PtGeS in Pca2₁ by r2SCAN+D4 → density 9.79 g/cm³, ΔE vs. competing phases -228 meV/atom
Lu₂Co₃Ga₉ in Cmcm by r2SCAN meta-GGA → density 9.14 g/cm³, ΔE vs. competing phases -9 meV/atom, E_coh per atom 3.89 eV atom⁻¹, DOS at E_F 0.34 per eV per atom
KBa₂P in R3̄m by r2SCAN meta-GGA → density 2.52 g/cm³, ΔE vs. competing phases 3 meV/atom, E_coh per atom 2.85 eV atom⁻¹, DOS at E_F 0.50 per eV per atom
Cu3Si2 in R-3c by r2SCAN meta-GGA → density 6.02 g/cm³, E_coh per atom 4.02 eV atom⁻¹, DOS at E_F 0.249 per eV per atom
LuYCo₄ in Immm, no spin by r2SCAN meta-GGA → density 8.48 g/cm³, E_coh per atom 4.46 eV atom⁻¹, DOS at E_F 2.366 per eV per atom
SnGe₂O₆ in P321 by r2SCAN meta-GGA → density 6.60 g/cm³, ΔE vs. competing phases 17 meV/atom, E_coh per atom 4.94 eV atom⁻¹
SbP in Cmc2₁ by r2SCAN+D4 → density 5.00 g/cm³, ΔE vs. competing phases 87 meV/atom
thortveitite (Sc₂Si₂O₇) in C2/m by r2SCAN meta-GGA → density 3.39 g/cm³, ΔE vs. competing phases -31 meV/atom, E_coh per atom 6.83 eV atom⁻¹ [measured: density 3.39 g/cm³]
CsHfO2F in P4/mmm by r2SCAN+rVV10 → density 7.87 g/cm³, ΔE vs. competing phases 231 meV/atom, E_coh per atom 6.06 eV atom⁻¹
TlYS₂ in R3̄m by r2SCAN+rVV10 → density 5.75 g/cm³, ΔE vs. competing phases -40 meV/atom, E_coh per atom 4.94 eV atom⁻¹
ReB2 in R-3m by optB86b-vdW → density 12.52 g/cm³, ΔE vs. competing phases 77 meV/atom, DOS at E_F 0.21 per eV per atom [measured: ReB2 (hexagonal, P63/mmc): density 12.68 g/cm³ (theoretical density)]
NaSr₂C₆S₂ in R3m by r2SCAN meta-GGA → density 3.04 g/cm³, ΔE vs. competing phases 23 meV/atom, E_coh per atom 5.99 eV atom⁻¹, DOS at E_F 0.15 per eV per atom
Ni₃Ga₂Ge in P6/mmm by r2SCAN meta-GGA → density 7.74 g/cm³, ΔE vs. competing phases 39 meV/atom, E_coh per atom 4.22 eV atom⁻¹, DOS at E_F 0.53 per eV per atom
Sc₂ON in P4/nmm by r2SCAN meta-GGA → density 4.45 g/cm³, ΔE vs. competing phases 40 meV/atom, E_coh per atom 6.65 eV atom⁻¹, DOS at E_F 0.26 per eV per atom
Li₂SnSe₂Cl₂ in P3̄m1 by r2SCAN meta-GGA → density 3.64 g/cm³, ΔE vs. competing phases 32 meV/atom, E_coh per atom 3.34 eV atom⁻¹
Pb2O3 in R-3c by r2SCAN meta-GGA → density 9.48 g/cm³, ΔE vs. competing phases 198 meV/atom, E_coh per atom 3.74 eV atom⁻¹, DOS at E_F 0.56 per eV per atom [measured: Pb2O3 (P21/c): density 10.05 g/cm³ (298 K)]
ZnNi(BO₃)₂ in R3̄ by r2SCAN+U → density 4.71 g/cm³, ΔE vs. competing phases 123 meV/atom
ordered SnSb₀.₅As₁.₅ in Immm by DFT-LDA → density 7.02 g/cm³, ΔE vs. competing phases 22 meV/atom, DOS at E_F 0.44 per eV per atom
V₄Be₂C₅ in P3̄m1 by r2SCAN meta-GGA → density 5.12 g/cm³, ΔE vs. competing phases 68 meV/atom, E_coh per atom 6.30 eV atom⁻¹, DOS at E_F 0.26 per eV per atom
Li₂PdH₄ in I4/mmm by r2SCAN meta-GGA → density 3.14 g/cm³, ΔE vs. competing phases 13 meV/atom, E_coh per atom 2.71 eV atom⁻¹
Ta4C3Se2 in P-3m1 by r2SCAN+D4 → density 11.69 g/cm³, ΔE vs. competing phases 31 meV/atom, DOS at E_F 0.10 per eV per atom
UMgAsN in P4/nmm by r2SCAN meta-GGA → density 7.84 g/cm³, ΔE vs. competing phases 41 meV/atom, E_coh per atom 4.91 eV atom⁻¹
Re₂AlB₂ in Cmmm by r2SCAN+rVV10 → density 13.30 g/cm³, ΔE vs. competing phases 164 meV/atom, E_coh per atom 6.72 eV atom⁻¹, DOS at E_F 0.26 per eV per atom
CuCd in Pm3̄m by r2SCAN+rVV10 → density 9.48 g/cm³, ΔE vs. competing phases 65 meV/atom, E_coh per atom 2.69 eV atom⁻¹, DOS at E_F 0.25 per eV per atom
CdIn₄P₄S in R3m by r2SCAN meta-GGA → density 4.70 g/cm³, ΔE vs. competing phases 8 meV/atom, E_coh per atom 3.17 eV atom⁻¹
B₅CN₄ in Immm by r2SCAN meta-GGA → density 2.11 g/cm³, ΔE vs. competing phases 129 meV/atom, E_coh per atom 6.76 eV atom⁻¹, DOS at E_F 0.05 per eV per atom
zincospiroffite (Zn₂Te₃O₈) by r2SCAN meta-GGA → density 5.54 g/cm³, ΔE vs. competing phases -15 meV/atom, E_coh per atom 3.78 eV atom⁻¹
C22H3 in P-1 by r2SCAN+rVV10 → density 2.16 g/cm³, ΔE vs. competing phases 40 meV/atom, E_coh per atom 7.06 eV atom⁻¹, DOS at E_F 0.00 per eV per atom
TiSnO₃ in P6₃22 by r2SCAN meta-GGA → density 4.43 g/cm³, ΔE vs. competing phases 11 meV/atom, E_coh per atom 5.84 eV atom⁻¹
FeSn₂GeS₄ in P1 by r2SCAN meta-GGA → density 4.96 g/cm³, ΔE vs. competing phases 117 meV/atom, E_coh per atom 3.71 eV atom⁻¹
Gd3LuGe4O14 in R-3m by r2SCAN meta-GGA → density 7.81 g/cm³, ΔE vs. competing phases 8 meV/atom, E_coh per atom 6.05 eV atom⁻¹
CdNiO₃ in R3̄ by r2SCAN+U+rVV10 → density 6.77 g/cm³, ΔE vs. competing phases 83 meV/atom